{"formula": "tetragonal LuPt2Si2", "sg": "I4/mmm", "case": "after r2SCAN structural relaxation", "xc": "HSE06 + Boltzmann transport with a constant mean free path", "remark": "not checked against measurements", "orbital MR (B ⊥ I, Bλ = 100 T nm, three-axis average) [%]": 0.89, "orbital MR (B ⊥ I, Bλ = 1000 T nm, three-axis average) [%]": 32, "three-axis-averaged longitudinal orbital magnetoresistance at Bλ = 100 T·nm [%]": 0.34, "three-axis-averaged longitudinal orbital magnetoresistance at Bλ = 1000 T·nm [%]": 11}
{"formula": "BN", "sg": "F-43m", "case": "interstitial O, charge -2", "xc": "HSE", "isotropic on-site force constant of O [eV/Å²]": 46.8}
{"formula": "low-density a-InGaZnO4 (ρ = 4.75 g/cm³)", "case": "13 O atoms (those within 4 Å of the defect) at interstitial H (charge -1; as H on metal; nearest metals Ga at 1.6 Å, In at 2.6 Å, Zn at 2.7 Å, In at 3.4 Å and Ga at 3.6 Å)", "xc": "r²SCAN", "remark": "not checked against measurements; a learned potential made the glass; usually not the lowest form at this charge; without the cell's charged background, about 0.2 eV higher per unit of positive charge", "average initial-state O 1s BE shift vs. the same atoms in the defect-free cell [eV]": -0.17}
{"formula": "Zr-substituted perovskite SrTiO3 (1 Zr on Ti sites per 4 formula units)", "case": "fully strained (001) epi film on SrRuO3, SG P1, pc axes a ≤ b", "xc": "GGA-PBEsol", "remark": "not checked against measurements; functionals give different space groups; for one orientation of the dopants; omits the quantum motion that keeps real SrTiO3 non-polar; includes local shifts around the defects", "average polar shift of Ti in the a direction [Å]": 0.015, "mean Ti polar displacement along the b axis [Å]": 0.014, "mean polar displacement Δ_Ti along c [Å]": 0.098}
{"formula": "S⁺ + H + 2e⁻ channel of gas-phase SH electron ionization", "xc": "PBE0-D3(BJ)//ωB97X-D3(BJ)", "remark": "not checked against measurements", "thermochemical threshold E_th(0 K) [eV]": 14.00}
{"formula": "V_O–H complex near the a-Al2O3/a-InGaZnO4 interface", "case": "2.4 Å from interface 1 on the amorphous InGaZnO4 side", "xc": "r²SCAN", "remark": "one site in one model; a nearby site is lower; a lower state of another sort isn't counted; a lower structure may be missing; the passivant doesn't stay bonded at the defect; includes a wider rearrangement of the stack; not checked against measurements", "binding energy of H relative to interstitial H at 4.7 Å into the amorphous InGaZnO4, positive for bound, E_F at the a-InGaZnO4 VBM [eV]": 0.00, "binding energy (positive if bound) relative to interstitial H 4.7 Å into the amorphous InGaZnO4, Fermi level at mid-gap of amorphous InGaZnO4 [eV]": 0.00, "binding energy versus interstitial H 4.7 Å into amorphous InGaZnO4, positive if bound, n-type limit with E_F at the a-InGaZnO4 CBM [eV]": 0.00}
{"formula": "the reaction MoO2F2* + B* → MoO2F* + BF* on Mo(110) precovered with 23.2 B per nm²", "case": "1.12 nm² cell", "xc": "optB88-vdW//rev-vdW-DF2", "remark": "the same calculation in rev-vdW-DF2 missed its lab check on clean surfaces' barriers; it binds differently on the clean surface", "TS energy shift, covered minus clean surface, gas-referenced [eV]": 2.89}
{"formula": "a-Si3N4 slab terminated by NH2 (4.3 nm⁻²) and NH (4.3 nm⁻²)", "case": "reaction N-H* + Ru(EtCp)2 → N-Ru(EtCp)* + EtCpH (Ru(EtCp)2 = bis(ethylcyclopentadienyl)ruthenium) at a full inhibitor layer of methanesulfonic acid (bound by MeSO3H + NH2* → CH3SO3* + NH3; 3.4 per nm²), less one molecule per cell,, surface cell area 1.16 nm², p = 10 Pa", "xc": "transition-state theory on optB88-vdW//r²SCAN+rVV10", "remark": "not checked against measurements; a spectator ligand has slipped on or left its metal; an unconfirmed saddle; its edge-sharing tetrahedra may be unusually reactive; one patch of a glass that a learned potential made; the separated products may be too high; the slab has a lower form; with estimated vibrations", "base-10 logarithm of the per-site net rate in s⁻¹ at 150 °C, assuming no competing reactions": -26.0, "base-10 logarithm of the per-site net rate in s⁻¹ at 250 °C, assuming no competing reactions": -21.3, "base-10 logarithm of the per-site net rate in s⁻¹ at 350 °C, assuming no competing reactions": -18.1}
{"formula": "amorphous HfO2 with 6.7 OH per nm²", "case": "reaction PCl3 → PCl2* + Cl*, 1.19 nm² cell", "xc": "rev-vdW-DF2//r²SCAN+rVV10", "remark": "r2SCAN+rVV10 missed its lab check on barriers; an unconfirmed saddle; one patch of a glass that a learned potential made; other bonds change too", "surface reaction barrier starting from the adsorbed state [eV]": 0.36, "ΔE_TS (vs. separated reactants) [eV]": -0.32}
{"formula": "gaseous Zr(NH2)(NMe2)", "case": "name: amido(dimethylamido)zirconium", "xc": "ωB97M-V//ωB97X-D3(BJ)", "remark": "not checked against measurements", "anion VDE [eV]": 0.55}
{"formula": "Y–Cl bond cleavage on electron attachment to gas-phase YCl giving Cl⁻ and neutral Y", "xc": "ωB97M-V//ωB97X-D3(BJ)", "remark": "not checked against measurements; an atom's spin-orbit lowering may be too small", "thermochemical threshold E_th(0 K) [eV]": 1.63}
{"formula": "SiOCH model surface of methylated a-SiO2 (2.8 Si-CH3/nm², 1.4 OH/nm²)", "case": "reaction Ru(tmm)(CO)3 → Ru(tmm)(CO)2* + CO (Ru(tmm)(CO)3 = tricarbonyl(trimethylenemethane)ruthenium) at a full inhibitor layer of (dimethylamino)dimethyl(3,3,3-trifluoropropyl)silane (bound by SiMe2(C2H4CF3)(NMe2) + H* → SiC5H10F3* + C2H7N; 0.7 per nm²), 1.45 nm² surface unit cell", "xc": "r²SCAN+rVV10", "remark": "one patch of a glass that a learned potential made; the slab may have a lower form", "Ru–O distance of the forming or breaking bond in the activated complex [Å]": 2.94, "Ru–C distance of the forming or breaking bond in the activated complex [Å]": 3.10}
{"formula": "Cu (111), bare", "case": "reaction HfCp(NMe2)3 → C11H22HfN3* + H* (by C-H scission; HfCp(NMe2)3 = (cyclopentadienyl)tris(dimethylamido)hafnium) at a full inhibitor layer of diethyl sulfide (bound by Et2S → C4H9S* + ½ H2; 2.7 per nm²), less one molecule per cell,, 1.48 nm² surface unit cell", "xc": "optB88-vdW//r²SCAN+rVV10", "remark": "not checked against measurements; an unconfirmed saddle", "ΔE_TS (vs. separated reactants) [eV]": -0.23, "surface reaction barrier starting from the adsorbed state [eV]": 0.95, "change in transition-state energy due to the inhibitor (inhibited − uninhibited, most favorable site on each) [eV]": 0.31}
{"formula": "amorphous phosphosilicate with a 1:8 phosphorus-to-silicon atom ratio (represented by Si32P4O74)", "case": "reaction P=O + H2O → P(OH)-OH of one molecule with one P=O bond, one typical 1.45 Å bond, attacked P center with r_P–O = 1.45/1.57/1.57/1.58 Å, O of P=O coordinated by 1 P", "xc": "r²SCAN+rVV10", "remark": "the glass is a bond-switching model", "change in zero-point energy on forming the prereaction complex from the gas-phase molecule and the empty glass [eV]": 0.11, "transition-state ΔZPE with respect to the free molecule and the bare glass [eV]": -0.01, "ZPE-corrected minus uncorrected reaction energy (both measured from the free gas and the empty glass) [eV]": 0.13}
{"formula": "restructured a-Al2O3 with OH groups after adsorption of 7.2 HCl molecules per nm²", "case": "removal of one surface atom as AlCl3(g), surface unit cell of 1.11 nm²", "xc": "r²SCAN+rVV10", "remark": "not checked against measurements; a rebuilt layer, which a real surface needn't reach; an upper bound; one patch of a glass that a learned potential made", "lowest-energy removal cost among the sites examined, any ligands taken off the surface [eV]": 2.54}
{"formula": "cubic ZnSe", "sg": "F-43m", "case": "intrinsic stacking fault on (111), p = 10×10²⁰ cm⁻³", "xc": "LDA on r²SCAN geometries", "remark": "not checked against measurements", "planar fault energy [mJ/m²]": 23.8}